DFT results

r²SCAN, of the electrons alone, at long wavelengths predicts that orthorhombic ordered K0.5Na0.5MgF3 (Amm2) has a refractive index of 1.397 and a birefringence of 0.003.